First-principles data

A C atom (in C11H24HfN3, which has no bond to the surface; bonded to H, 2 C and Hf; one of 5 alike) of reacted HfCp(NMe2)3 (turned into C11H24HfN3 (with H from the slab, with no bond to the surface)) on TiN(111), with a full layer of O in the places of the next N, and H on one O in three (coverage 0.62 per nm²) was studied in RPBE ΔSCF on r2SCAN+rVV10 geometries (remark: its lab check passed, but had no case like this; an idealized termination; other products may be lower; the hole is probably overscreened in this small cell; a charge-transfer final state, so the main line may lie higher), where its core-level C 1s binding energy (from the Fermi level, calibrated to one measured line) equals 285.78 eV.

an MFM capacitor at 0 V (ferroelectric: Pca21 ZrO₂ (111), both electrodes: V (111)) (6-cation-layer film, bcc-V strained to the film lattice, abrupt monodomain model, polarization referenced to the cubic fluorite phase) was studied in LDA on r2SCAN+rVV10 geometries (remark: the same calculation in r2SCAN+rVV10 missed its lab check; an electrode reconstructed; includes any change in the interface's bonding), where its change in the electron barrier on polarization switching (pointing away from the electrode minus toward it) equals -0.13 eV.

A Zn atom (neighbours O at 1.85, 1.92, 1.99 and 2.11 Å; nearest metal Zn at 2.72 Å) in In-Ga-Zn oxide (amorphous, 2:3:1 metal atomic ratio) (quenched structure 6, no defects) was studied in r2SCAN ΔSCF (remark: not checked against measurements; a learned potential made the glass), where its core-level Zn 2p binding-energy shift (relative to its element's mean in the defect-free film) equals -0.04 eV.

Within RPBE//rev-vdW-DF2, the reaction Pt(PF3)2* → Pt(PF3)* + PF3* on Si-terminated PtSi(011) (axes b < a < c) precovered with 10.1 Si per nm² (lateral cell area: 1.58 nm²) is found to have an activation barrier from the adsorbed reactant of 0.45 eV and a reverse activation barrier from the separately adsorbed products of 0.11 eV.

B/Gd co-doped zinc-blende AlN (4.17% B and 4.17% Gd, as fractions of cation sites) (zero stress, one Al₄₄B₂Gd₂N₄₈ special quasirandom structure (SQS)) was studied in r2SCAN+rVV10, where its effective coordination number of N equals 3.8 and its mean bond length of N equals 1.880 Å.

Within RPBE on rescaled r2SCAN geometries (VASP), aluminum on a scandium site at an antiphase domain boundary lying on (111) in scandium trialuminide (Al₃Sc) (Pm-3m, cubic) (displacement vector 1/2[1-10], relative to its bulk site) (remark: not checked against measurements; the reference site may not be converged) is found to have a site energy (1.2 Å from the fault's middle, beside 11 Al and 1 Sc) of -0.650 eV and a site energy (3.5 Å from the fault's middle, beside 12 Al) of -0.143 eV.

Within r2SCAN, the recoil ejection of H2O from the surface of hydroxylated monoclinic ZrO2(-111), with 2.3 terminal OH, 2.3 bridging OH and 2.3 H2O per nm² (1.33 nm² cell, 0 K, initial velocity along the outward normal given to the whole H₂O unit, which is anchored by 1 O-Zr bond and whose O sits 0.23 Å below the top atom) is found to have a length of its O-Zr bond to the surface (before the kick) of 2.33 Å, a mean O-H bond length within the group (before the kick) of 0.99 Å, a total Bader charge of the group (before the kick) of 0.02 e, a Bader charge of the kicked O (before the kick) of -1.34 e and a mean Bader charge of the Zr bonded to it (before the kick) of 2.67 e.

Within r2SCAN with HSE06 band edges, interstitial W in rutile MgF2 (P42/mnm) (remark: a lower state may be missing; spin-orbit coupling matters here, and is left out; less sure for a partly filled d or f shell; an unsure finite-size correction; a charge may not be stable; the host's gap may be too narrow) is found to have a transition level above valence band (+3/+2) of 5.83 eV, a transition level below conduction band (+3/+2) of 3.64 eV, a transition level above valence band (+2/+1) of 6.02 eV and a transition level below conduction band (+2/+1) of 3.45 eV.